Computed values

r²SCAN+U gives orthorhombic CaCuO₂ (Pnma) an average volume per atom of 11.5 Å3/atom.
r²SCAN+U gives orthorhombic Ba₂FeInO₅ (Cmc2₁) an average volume per atom of 15.9 Å3/atom.
r2SCAN predicts that Ba3SrPa2O9 (C2) has an average volume per atom of 17.6 Å3/atom.
r²SCAN+U predicts that tetragonal K₂NpBr₂Cl₄ (I4/mmm) has an average volume per atom of 32.5 Å3/atom.